Calculated properties

a-InGaZnO4 obtained at a quenching rate of 3 K ps⁻¹, Ga atom (bonded to 5 O; 3.11 Å from the defect) at an O vacancy (charge +2; the missing O was bonded to 3 In and 1 Zn; nearest metals In at 2.2 Å, In at 2.3 Å, In at 2.6 Å, Zn at 2.7 Å and Ga at 3.1 Å) | HSE06 on r2SCAN geometries (remark: such values missed their lab check; a learned potential made the glass) | ⁷¹Ga quadrupolar coupling constant C_Q: 20.9 MHz
O vacancy with added NH near the interface of amorphous SiO2 on amorphous InGaZnO4, within non-crystalline InGaZnO4, 1.3 Å from interface no. 1 | r2SCAN meta-GGA (remark: one site in one model; a metastable level in HSE06; the glass itself may hold the carrier; includes a wider rearrangement of the stack; the same calculation in HSE06 missed its lab check) | (+1/0) charge transition level above the a-InGaZnO4 VBM: 0.15 eV
amorphous Ga-Zn mixed oxide with a molar Ga-to-Zn ratio of 5:1, Ga atom (neighbours O at 1.90, 1.90, 1.97 and 2.09 Å; H at 1.56 Å; nearest metal Ga at 2.92 Å; 1.56 Å from the defect) at interstitial H (charge -1; as H on metal; nearest metals Ga at 1.6 Å, Ga at 2.5 Å, Ga at 2.8 Å, Ga at 3.0 Å and Ga at 3.3 Å) | r2SCAN meta-GGA (remark: not checked against measurements; a learned potential made the glass; usually not the lowest form at this charge; without the cell's charged background, about 0.2 eV higher per unit of positive charge; with the core hole its sign may differ) | initial-state Ga 1s core-level shift (CLS) from the mean Ga binding energy in the defect-free film: -0.53 eV | defect-induced initial-state shift in the Ga 1s binding energy of the same atom: -0.72 eV
Al(Me-amd) adsorbed on Ir(111), Me-amd: N,N'-dimethylacetamidinate | rev-vdW-DF2 (remark: this method missed its lab check) | formation energy referenced to solid Al and gas-phase CH4, NH3 and H2: 1.02 eV
gas-phase reaction MgCp(NHtBu) → MgCp + NHtBu | PBE0-D3(BJ) | interatomic distance from magnesium to the nitrogen atom of the leaving ligand in the reactant: 1.898 Å | total Wiberg-Mayer bond order to the leaving ligand: 0.45 | compliance-based force constant of the bond that breaks: 258 N/m | Bader charge of the leaving ligand in the reactant: -0.84 e | electronic dissociation energy with fragments kept at their geometries in the reactant: 316 kJ/mol
reaction NiCp(NO)(g) + SiH2Cl2(g) → NiSi(s) + 2/3 CpH(g) + 1/3 C2H2(g) + CO(g) + 1/6 H2(g) + 1/2 N2(g) + 2 HCl(g) | rev-vdW-DF2 (remark: this method missed its lab check, putting depositions too far uphill) | ZPE-uncorrected reaction energy (electronic energies only): 0.29 eV | Gibbs reaction energy at 200 °C, all gases at 1 bar each: -1.70 eV | Gibbs reaction energy at 300 °C, all gases at 1 bar each: -2.07 eV | Gibbs reaction energy at 400 °C, all gases at 1 bar each: -2.45 eV
clean (-111)-oriented slab of monoclinic ZrO2, ligand transfer O* + Hhfac → O-H* + hfac*, which hands hfac to a top Zr atom (originally bonded to 6 O), 1.33 nm² slab cell | r2SCAN+rVV10 | reaction ZPE change, ΔZPE_rxn (product minus separated reactants): 0.00 eV
α-Al2O3 in #167, Zn–C complex (ZnAl–CAl), charge +2, C1 symmetry, local vibrational mode: the highest of 3, mainly a stretch of O-C | RPBE at r2SCAN's lattice (remark: its lab check passed, but had no case like this) | harmonic wavenumber ν̃: 1420 cm⁻¹
bcc Mo bicrystal with an asymmetric Σ17 61.9° boundary, (1 -5 5)/(-7 -1 1), containing interstitial C, ML-potential energy ranking 7 of 64 (1 = lowest energy), solute loading 0.71 atoms per nm² | RPBE (remark: not checked against measurements) | segregation energy relative to the most stable bulk Mo site (negative = bound): -1.38 eV
the gas-phase ion-pair formation e⁻ + CH2SiH3 → SiH2CH2⁺ + H⁻ + e⁻, parent molecule: silylmethyl radical | r2SCAN-D4//ωB97X-D3(BJ) (remark: not checked against measurements) | thermochemical threshold E_th(0 K): 10.44 eV
electron-impact cracking of GeH(GeH3) gas to GeH⁺ + GeH3 + 2e⁻ | CCSD(T)//ωB97X-D3(BJ) (remark: not checked against measurements) | thermochemical threshold E_th(0 K): 10.10 eV
gas-phase reaction Si(OMe)3(OtBu) → Si(OH)(OMe)3 + Me2C=CH2 | r2SCAN-D4//PBE0-D3(BJ) (remark: not checked against measurements) | ΔH‡ (298 K), one step: 204.9 kJ/mol
otherwise H-passivated Si(001)-2×1 surface with rebonded SB steps, reaction Si2H6(g) → Si2H5* + H* (dissociative adsorption) at two neighbouring rebonded atoms at a step's foot (bare Si and bare Si), in-plane supercell area 4.73 nm² | transition-state theory on r2SCAN+rVV10 (remark: this method missed its lab check on barriers) | log10 of the reaction rate per free site in s⁻¹ from the gas at 1 Torr and 400 °C: 4.5 | log10 of the reaction rate per free site in s⁻¹ from the gas at 1 Torr and 600 °C: 4.1 | log10 of the reaction rate per free site in s⁻¹ from the gas at 1 Torr and 800 °C: 3.9 | log10 of the reaction rate per free site in s⁻¹ from the gas at 1 Torr and 1000 °C: 3.8
amorphous Si3N4 with 4.3 NH2 and 4.3 NH per nm², N atom (bonded to 2 C and Hf, and to Si of the surface) of intact adsorbed Hf(NMe2)4, coverage 0.86 per nm² | r2SCAN on r2SCAN+rVV10 geometries (remark: one small patch, and a learned potential made the glass; the surface is metastable, as it has a lower form; a bond of the surface opens) | Bader atomic charge q(N) in the electronic ground state: -1.52 e | q_Bader(N) with the core hole (hole charge included): -1.33 e | increase in the adsorbate's Bader electron population with the core hole (an overestimate of the charge transfer): 0.16
the gas-phase reaction [TiH4]2 → 2 TiH4 | CCSD(T)//PBE0-D3(BJ) (remark: not checked against measurements) | heat of dissociation at 298 K: 208.4 kJ/mol
bare, unpassivated (110) NiAl, Br atom (bonded to Ti, and to Al of the surface; one of 4 alike) of intact adsorbed TiBr4, coverage = 1.08/nm2 | r2SCAN+rVV10 | r(Br-Ti): 2.53 Å | adsorbate–substrate bond distance d(Br–Al): 2.62 Å | vertical distance above the highest heavy atom of the adsorbate-free surface: 2.7 Å
borophosphosilicate glass with three B and two P to 14 Si (modelled as Si28B6P4O75), reaction Si-O + H2O → Si-OH + H-O of one molecule with one Si-O bond, at one 1.61 Å bond picked as typical, with the attacked Si bonded to 4 O, and the leaving O to 2 Si at an angle of 144° to the bond, in the product | r2SCAN+rVV10 (remark: the glass is a bond-switching model) | Bader effective charge of the Si being attacked: 3.26 e | Bader charge of the leaving oxygen: -1.50 e | partial charge (Bader) on the molecule's O: -1.51 e | q_Bader(transferred H): 0.67 e
dissociation of adsorbed Zn(C2H5)Cl into adsorbed Zn(C2H5) and Cl on Co(0001) | rev-vdW-DF2 (remark: this method missed its lab check; no saddle, as the path falls straight to the products; a reactant or product has no intact minimum) | top of the proposed energy profile, with the gas-phase reactant as the zero of energy: -1.58 eV
a single Cu adatom on Ta(110) with Au in a quarter of its top layer | r2SCAN+rVV10 (remark: the added element's arrangement is assumed) | ΔE for adatom–surface atom exchange: -0.155 eV
two adjacent Se vacancies on the same face of suspended single-layer 1T-HfSe2 | rev-vdW-DF2 (remark: a shallow level, mostly set by the cell's size; depends on the cell's size; such values missed their lab check) | (+/0) CTL above the VBM: 0.38 eV | (+/0) CTL below the CBM: 0.19 eV | charge-state transition energy E(+1/0) on the absolute vacuum scale: -5.32 eV
4H-SiC, C–Al complex (C_i–Al_Si), 4H polytype, charge -1, Cs symmetry, local vibrational mode: the highest of 2, mainly a stretch of C-C | HSE06 at r2SCAN's lattice | harmonic wavenumber ν̃: 1606 cm⁻¹
2H-MoSe2 (P63/mmc) with Nb on 4.17% of the Mo sites (6.7×10²⁰ cm⁻³), bulk layered crystal, periodic array of neutral dopants, at the undoped r2SCAN+rVV10 lattice, no spin-orbit coupling | LAK on r2SCAN+rVV10 geometries (remark: the same calculation in HSE06 missed its lab check) | m_opt,c of the pristine host under rigid-band hole doping to the same carrier concentration: 1.26 mₑ | m*_opt ⊥ c (rigid-band model of the undoped host at the same hole density): 0.896 mₑ
the transition state of the gas-phase oxygen transfer MoCp2 + N2O → MoOCp2 + N2, triplet path | ωB97X-D3(BJ) | N-O distance (breaking bond): 1.49 Å | Mayer bond order of the scissile nitrogen–oxygen bond: 0.80 | r_Mo–O (forming bond): 2.05 Å | MBO of the forming Mo–O bond: 0.67
gas-phase reaction InH2I → InH + HI | transition-state theory on CCSD(T)//PBE0-D3(BJ) (remark: not checked against measurements) | log10 k_uni (s⁻¹) in the high-pressure limit at 200 °C: -4.9 | log10 k_uni (s⁻¹) in the high-pressure limit at 300 °C: -1.6 | log10 k_uni (s⁻¹) in the high-pressure limit at 400 °C: 0.6
CsCl-type RhZn, r²SCAN geometry | r2SCAN with spin–orbit coupling | product of bulk resistivity and electron mean free path, ρ₀λ, for constant mean free path: 7.30 ×10⁻¹⁶ Ω m²
bare Cu(111), O atom (bonded to C, and to Cu of the surface) of intact adsorbed acetic acid, coverage 1.14 per nm² | r2SCAN+rVV10 | r(O-C): 1.23 Å | adsorbate–substrate bond distance d(O–Cu): 2.07 Å | vertical distance above the highest heavy atom of the adsorbate-free surface: 2.2 Å
La substituting for W in free-standing monolayer 2H-WS2 | r2SCAN+rVV10 (remark: such values missed their lab check) | (-/2-) CTL above the VBM: 1.90 eV | (-/2-) CTL below the CBM: 0.07 eV | charge-state transition energy E(-1/-2) on the absolute vacuum scale: -4.05 eV
gas-phase reaction Zr(OEt)4 + NH3 → Zr(NH2)(OEt)3 + EtOH | transition-state theory on r2SCAN-D4//PBE0-D3(BJ) (remark: not checked against measurements; the saddle lies below the separated products; the barrier from the reactants' complex may be much higher) | log10 of the rate per molecule in s⁻¹ at a co-reactant partial pressure of 100 Pa and 200 °C: -1.3 | log10 of the rate per molecule in s⁻¹ at a co-reactant partial pressure of 100 Pa and 300 °C: -0.6 | log10 of the rate per molecule in s⁻¹ at a co-reactant partial pressure of 100 Pa and 400 °C: -0.2
amorphous phase of In-Ga-Zn-O with 1:4:1 cation stoichiometry, Ga atom (bonded to 4 O; 2.00 Å from the defect) at an O vacancy (charge +2; the missing O was bonded to 3 Ga; nearest metals Ga at 2.0 Å, Ga at 2.1 Å, Ga at 2.2 Å, Ga at 2.9 Å and Ga at 3.5 Å) | r2SCAN meta-GGA (remark: not checked against measurements; a learned potential made the glass; includes a lasting rearrangement of the glass; without the cell's charged background, about 0.2 eV higher per unit of positive charge; with the core hole its sign may differ) | initial-state Ga 1s core-level shift (CLS) from the mean Ga binding energy in the defect-free film: 0.34 eV | defect-induced initial-state shift in the Ga 1s binding energy of the same atom: 0.62 eV
(0001) twin interface in WC with the WC-type structure | r2SCAN meta-GGA | r_max of interstitial sites (site centre to nearest nucleus): 1.83 Å
polar orthorhombic (Pca21) HfO2 with La on 6.25% of the cation sites and compensating vacancies on 1.56% of the O sites, (001) film at +2% biaxial strain, one quasi-random Hf30La2O63 cell | DFT-LDA (remark: not checked against measurements) | a: 5.315 Å | b lattice parameter: 5.103 Å | c-axis lattice constant: 4.978 Å
amorphous phase of In-Ga-Zn-O with 5:1:6 cation stoichiometry, In atom (bonded to 5 O and 1 H; to 6 O without the defect; 2.24 Å from the defect) at an O vacancy holding one H (charge -1; as H on metal; the missing O was bonded to 4 In; nearest metals In at 1.7 Å, In at 2.2 Å, In at 2.3 Å, In at 2.6 Å and In at 3.7 Å) | r2SCAN meta-GGA (remark: such values missed their lab check, which had only other elements; a learned potential made the glass; it may ionize in a larger cell; metals trap two of the electrons, and in HSE06 such forms are almost never as stable as charge +1) | quadrupole coupling constant C_Q of ¹¹⁵In: -173 MHz | EFG tensor asymmetry: 0.85